First-principles data

β-Si3N4(0001) with 6.0 NH2 and 6.0 NH per nm², reaction N-H* + SiH3(NEt2) → N-SiH3* + HNEt2 (first ligand exchange), 1.50 nm² cell by rev-vdW-DF2//r2SCAN+rVV10 (remark: r2SCAN+rVV10 missed its lab check on barriers) → energy barrier relative to the adsorbed reactants 1.20 eV, TS energy relative to isolated reactants 0.71 eV, activation barrier for the reverse reaction, starting from the adsorbed products 1.31 eV, largest energy rise from any state to any later state along the reaction coordinate, including product desorption 1.20 eV
otherwise clean Si(001)-2×1, reaction AlCl2* → AlCl* + Cl* (decomposition of an adsorbed fragment; the group's Cl moves to a surface Si atom that is three or more bonds from its site) at neighbouring atoms of two dimers in one row (Si-AlCl2 and Si-Cl), lateral cell size 2.36 nm² by RPBE//r2SCAN+rVV10 (remark: r2SCAN+rVV10 missed its lab check on barriers; a higher saddle may lie on the way; the surface rearranged as it relaxed) → energy barrier 0.14 eV, reverse activation energy 0.15 eV, overall activation energy (maximum energy increase from any state to any later state) 0.37 eV
(0001) face of alpha-quartz SiO2 bearing 9.7 fluorine atoms per square nanometer, etch step (*O)SiF3 + CF4(g) → *OCF3 + SiF4(g) (CF4 breaking the last Si-O back bond; once the site has reacted with 1 HF), 1.44 nm² slab model by r2SCAN+rVV10 (remark: this method missed its lab check on barriers) → activation barrier relative to the adsorbed reactants 4.13 eV, TS energy relative to isolated reactants 3.91 eV, Ea,rev (from adsorbed products) 4.04 eV, overall activation barrier including desorption (largest uphill energy difference from any state to a later one) 4.13 eV
amorphous HfSiO4, reaction Si-O + CH3OH → Si-OCH3 + H-O of one molecule with one Si-O bond, at one 1.63 Å bond picked as typical, with the attacked Si bonded to 4 O, and the leaving O to 1 Si and 1 Hf at an angle of 137° to the bond by rev-vdW-DF2 on r2SCAN+rVV10 geometries (remark: barely checked against measurements; a learned potential made the glass; other bonds change too; probably about 0.2 eV too low, to judge by coupled cluster on molecules; the search is unsure in glasses with a metal; the highest of 2 saddles; includes the molecule's move from another atom, where it may react more easily; the attacked bond doesn't fully break; a higher saddle may lie on the way) → energy barrier relative to the most stable pre-reaction complex at the bond 1.88 eV
otherwise uncovered (10-10) surface of InN, reaction Ga(CH3)3(g) + NH2* → NH(Ga(CH3)2)* + CH4(g) (exchange with a surface group; the two bonds swap partners) at a surface In atom, adjacent N-H group, surface supercell of 1.61 nm² by rev-vdW-DF2//r2SCAN+rVV10 (remark: not checked against measurements; a barrierless path may exist; a higher saddle may lie on the way; a lower path may exist; the surface rearranged as it relaxed) → activation barrier relative to the adsorbed state 2.20 eV, ETS relative to separated reactants 0.58 eV, Ea,rev (from adsorbed products) 1.58 eV
H-free amorphous silicon oxycarbide with 9 at.% C (Si42C10O64 model), reaction Si-O + H2S → Si-SH + H-O of one molecule with one Si-O bond, bond with the minimum transition-state energy among those sampled by r2SCAN on r2SCAN+rVV10 geometries (remark: barely checked against measurements; the glass is a bond-switching model; probably about 0.2 eV too low, to judge by coupled cluster on molecules) → energy barrier relative to the most stable pre-reaction complex at the bond 0.96 eV
bare p(2×2) reconstruction of Ge(100), dimers buckled, reaction Ti(NMe2)3* → Ti(NMe2)2* + NMe2* (further dissociation; following Ti(NMe2)4 → Ti(NMe2)3* + NMe2*; the grafted Ti is bonded to one Ge of the surface), lateral cell area of 1.28 nm² by HSE06-D3(BJ)//r2SCAN+rVV10 (remark: not checked against measurements; the reference surface isn't in its lowest form) → reaction barrier 3.25 eV, reverse activation energy 0.13 eV
slab of GaN(0001) passivated with NH2 on ¾ of its uppermost Ga atoms and NH3 on the remaining ¼, etch step *Ga + *NH2 + HF(g) + H2O(g) → *Ga-F + H2O(g) + NH3(g) (HF turning NH2 into NH3, with H2O as the proton's relay), A = 1.05 nm² per surface cell by r2SCAN+rVV10 (remark: not checked against measurements; the polar slab has an unscreened field) → Ea from an intermediate 1.39 eV, transition state energy with respect to the separated reactants -0.04 eV, Ea,rev (from an intermediate) 0.71 eV
non-crystalline Si2N2O with functional groups at areal densities of 1.7 nm⁻² (NH2), 3.4 nm⁻² (OH) and 3.4 nm⁻² (NH), etch step (*N)(*O)2Si(NH2) + H2O(g) → (*N)(*O)Si(NH2)(OH) + *OH (H2O breaking the Si-O back bond), 1.18 nm² slab cell, reaction at the Si with starting bonds of 1.63 and 1.64 Å to O and 1.71 and 1.72 Å to N, of which the 1.63 Å one is cleaved by HSE06-D3(BJ)//r2SCAN+rVV10 (remark: r2SCAN+rVV10 missed its lab check on barriers; a higher saddle may lie on the way; its edge-sharing tetrahedra may be unusually reactive; one patch of a glass that a learned potential made; one site of one small amorphous model; the surface is metastable, as it has a lower form) → activation barrier relative to the adsorbed reactants 1.64 eV, TS energy relative to isolated reactants 0.77 eV, reverse activation energy 0.45 eV
pristine Rh(111) surface, reaction RuO4 → RuO3* + O* (dissociative adsorption), lateral cell area of 0.99 nm² by rev-vdW-DF2//r2SCAN+rVV10 (remark: r2SCAN+rVV10 missed its lab check on barriers; a barrierless path may exist; its electronic state is in doubt; r2SCAN+rVV10's magnetism here may be an artefact) → activation barrier relative to the adsorbed state 0.57 eV, ETS relative to separated reactants -2.36 eV, reverse activation energy 0.95 eV
diamond(100)(2×1) with each dimer atom capped by one H, etch step (*C)2(*CH)CH → the surface without it + CH2(g) (CH2 leaving, with its neighbour's H), A = 1.01 nm² per surface cell by r2SCAN+rVV10 (remark: this method missed its lab check on barriers; a spin crossing wasn't calculated; for the first to leave a perfect terrace; its electronic state is in doubt; no saddle was found; other bonds change too) → activation energy Ea 10.44 eV
(110)-oriented InAs with a clean surface, etch step (*As)2(*AsH)InF → the surface without it + InF(g) (InF leaving; once the site has reacted with 1 HF), A = 1.57 nm² per surface cell by r2SCAN+rVV10 (remark: not checked against measurements; it's only for a move to another site; the saddle may be that of another motion) → activation energy Ea 2.28 eV, reverse activation barrier relative to the adsorbed products 0.80 eV, maximum energy climb along the path through desorption, from any state to a later one 2.54 eV